Computed values

Q: What does r2SCAN+rVV10 give for the band of the torsion of OH bonded to Hf (one mode per cell) at the reacting site after the step Hf-O-H* + SiMe3(NMe2) → Hf-O-SiMe3* + HNMe2 (earlier: HfCl4 binds at O-H and loses Cl as HCl, then H2O replaces the grafted group's Cl with OH, releasing HCl (three times)) on α-cristobalite SiO2(101) with 4.9 single silanols per nm² (1.6 nm² cell) (remark: not checked against measurements; the product may have lower forms; less sure, as it couples to atoms that were held)?
A: The IR intensity per cell from the dynamic dipole normal to the surface is 23 km/mol.